## trigonal Ca2H3Br (P-3m1)
BLYP results
theoretical smallest direct gap: 2.169 eV

## tetragonal Sc4CoNi3 intermetallic (P4/mmm), (110)-oriented surface, 11.0 Å film
BEEF-vdW results
largest single-site spin moment (m_max): 0.003 μB

## Ca2MnBr6, neutral Mn-on-Ca antisite in a sheet, 27-atom cell
DFT-LDA results
E_vac − E_VBM: 6.80 eV

## tetragonal La4Ag3Sn intermetallic (I4/mmm)
DFT-LDA results
remark: doubtful: it includes the strain energy of another functional's geometry
formation energy from the elements: -0.35 eV atom⁻¹

## orthorhombic chromium zirconium tantalum carbide CrZrTaC3 (Imm2), (010)-oriented surface, 8.9 Å film
DFT (PBEsol) results
magnetization M: 0.23 μB per atom

## tetragonal lanthanum palladium germanide La2Pd5Ge2 (P4/mmm), Va_La^× center (12-fold site), 36-atom cell, from the pure elements
DFT (PBEsol) results
E_f: 4.36 eV

## LaCu2F6 (C2/m), (110) surface, 7.4 Å film
HSE06 hybrid DFT results
largest single-site spin moment (m_max): 0.571 μB

## orthorhombic YRh2Bi2 intermetallic (Pmmn)
r2SCAN meta-GGA results
density of states N(E) averaged over approximately EF ± 0.2 eV: 0.569 states/eV per atom

## CoNi (P-3m1), (10-11) surface, 4.1 Å film
HSE06 hybrid DFT results
remark: doubtful: the cells may be in different spin or electronic states, so their differences needn't come from the stated change
magnetization M: 1.42 μB per atom

## HfPtAl (P-62c), Sc substituting for Hf, 1 in 12
HSE06 hybrid DFT results
density of states N(E) averaged over approximately EF ± 0.4 eV: 0.297 states/eV per atom

## orthorhombic Y2Pt4Al3Sn intermetallic (C222), Cu_Pt center (site 1 of 3), 1 in 12
HSE06 hybrid DFT results
density of states N(E) averaged over approximately EF ± 0.4 eV: 0.361 states/eV per atom

## tetragonal V4Pt5Au intermetallic (P4/mmm)
r2SCAN meta-GGA results
volume per atom: 14.5 Å³/atom